Cs4RuO4 (001) surface in I4/m, t_film = 5.9 Å
functional: r2SCAN+D3(BJ)-ATM
remark: not the ground state
net magnetic moment μ: 0.2 μB/atom